HISS run on hydrogen interstitial (H_i) in a-In-Mg-Zn-O with In:Mg:Zn = 3:1:2, Fermi level at the conduction band edge, relative to ½H2 (remark: a learned potential made the glass; not checked against measurements; some of its traps are shallow in r2SCAN, and may ionise in a larger cell) finished: standard deviation over sites of the formation energy (charge -1) = 0.42 eV
HSE run on interstitial H in amorphous In-Sn oxide (In:Sn = 1:1), Fermi level at the conduction band minimum, against ½H2 (remark: a learned potential made the glass; not checked against measurements; some of its traps are shallow in r2SCAN, and may ionise in a larger cell) finished: standard deviation over sites of the formation energy (charge -1) = 0.36 eV
r²SCAN run on nitrogen incorporated in place of oxygen in an amorphous In-Zn-O network (In-to-Zn ratio of 1 to 2), Fermi level at the conduction-band minimum, relative to ½N2 and ½O2 (remark: a learned potential made the glass; not checked against measurements, and a related check on crystals missed) finished: standard deviation over sites of the formation energy (charge +1) = 0.39 eV
r²SCAN run on substitutional hydrogen on an oxygen site (H_O) in amorphous SnO2, Fermi level at the conduction-band minimum, relative to ½O2 and ½H2 (remark: a learned potential made the glass; not checked against measurements; some of its traps are shallow in r2SCAN, and may ionise in a larger cell; at some sites another trap is over 1 eV lower) finished: standard deviation over sites of the formation energy (charge -1) = 0.86 eV
HSE run on hydrogen interstitial (H_i) in amorphous In-Nb oxide with In:Nb = 5:1, Fermi level at the conduction band edge, relative to ½H2 (remark: a learned potential made the glass; not checked against measurements; single trapped electrons weren't searched, and may be lower in hybrids) finished: standard deviation over sites of the formation energy (charge +1) = 0.23 eV, standard deviation over sites of the formation energy (charge -1, counting only the hydride at -1) = 0.25 eV
HSE run on hydrogen interstitial (H_i) in a-In-Hf-Zn-O with In:Hf:Zn = 3:1:2, Fermi level at the conduction band edge, relative to ½H2 (remark: a learned potential made the glass; not checked against measurements) finished: standard deviation over sites of the formation energy (charge +1) = 0.27 eV, standard deviation over sites of the formation energy (charge -1, counting only the hydride at -1) = 0.34 eV
HSE06 (relaxed in HSE06) run on oxygen interstitial (O_i) in amorphous Ga-Zn oxide with Ga:Zn = 1:2, Fermi level at the conduction band edge, relative to ½O2 (remark: a learned potential made the glass; not checked against measurements, and a related check on crystals missed) finished: standard deviation over sites of the formation energy (charge 0) = 0.28 eV, standard deviation over sites of the formation energy (charge -1) = 0.28 eV, standard deviation over sites of the formation energy (charge -2) = 0.26 eV
HSE06 (relaxed in HSE06) run on oxygen interstitial (O_i) in amorphous In-Ga oxide with In:Ga = 3:1, Fermi level at the conduction band edge, relative to ½O2 (remark: a learned potential made the glass; not checked against measurements, and a related check on crystals missed) finished: standard deviation over sites of the formation energy (charge 0) = 0.16 eV
DD-PBE0 run on V_O+H defect, one H occupying the O vacancy, in amorphous In2O3 (cells of 150 atoms), Fermi level at the conduction-band minimum, relative to ½O2 and ½H2 (remark: a learned potential made the glass; not checked against measurements; some of its traps are shallow in r2SCAN, and may ionise in a larger cell) finished: standard deviation over sites of the formation energy (charge -1) = 0.89 eV
HSE run on hydrogen interstitial (H_i) in amorphous In-Si oxide with In:Si = 14:1, Fermi level at the conduction band edge, relative to ½H2 (remark: a learned potential made the glass; not checked against measurements) finished: standard deviation over sites of the formation energy (charge +1) = 0.16 eV, standard deviation over sites of the formation energy (charge -1, counting only the hydride at -1) = 0.30 eV
HISS run on hydrogen interstitial (H_i) in amorphous In-Hf oxide with In:Hf = 5:1, Fermi level at the conduction band edge, relative to ½H2 (remark: a learned potential made the glass; not checked against measurements; some of its traps are shallow in r2SCAN, and may ionise in a larger cell) finished: standard deviation over sites of the formation energy (charge -1) = 0.47 eV
HSE run on substitutional hydrogen on an oxygen site, H_O, in amorphous aluminum tin zinc oxide (Al:Sn:Zn = 1:2:4), Fermi level at the conduction-band minimum, relative to ½O2 and ½H2 (remark: a learned potential made the glass; not checked against measurements) finished: standard deviation over sites of the formation energy (charge +1) = 0.19 eV
r²SCAN run on interstitial F in amorphous Ga-Zn oxide (Ga:Zn = 1:1), Fermi level at the conduction band minimum, against ½F2 (remark: a learned potential made the glass; not checked against measurements) finished: standard deviation over sites of the formation energy (charge -1) = 0.29 eV
HSE run on chlorine interstitial in low-density a-InGaZnO4 with a density of 4.75 g cm⁻³, Fermi level at the conduction band edge, relative to ½Cl2 (remark: a learned potential made the glass; not checked against measurements) finished: standard deviation over sites of the formation energy (charge -1) = 0.28 eV